Calculated properties

| crystal | space group | system | method | result |
|---|---|---|---|---|
| TiCo | #221 | +2% biaxial strain parallel to (110) | DFT (PBEsol) | mean density of states in a window of roughly ±0.2 eV centred on E_F 1.139 states/eV per atom; ⟨v_F⟩ 3.187 10⁵ m/s; spin polarisation near the Fermi level 12.41 %; maximum site-projected spin moment 0.760 μ_B; strain energy 8.085 meV atom⁻¹; direction-averaged in-plane stress σ_ip (positive for tension) 4.920 GPa |
| YAu | #63 | - | SCAN+rVV10 | formation energy from the elements -1.17 eV atom⁻¹ |